DFT results

Formula	Case	Theory	Remark	O 1s core ionization energy (relative to the vacuum level of the surface with no adsorbate, calibrated using one experimental peak) [eV]	O 1s binding energy shift relative to the substrate peak [eV]
(101) surface of α-cristobalite SiO$_{2}$ with a single-silanol density of 4.9 nm⁻²	O atom (in Cl2OV; bonded to V; accepting an H bond from O) of the adsorbed product of the step O-H* + VOCl3 → O-VOCl2* + HCl, coverage 0.61 per nm²	HSE06 ΔSCF on r2SCAN+rVV10 geometries	its lab check passed, but had no case like this; the product may have lower forms	537.85	-0.11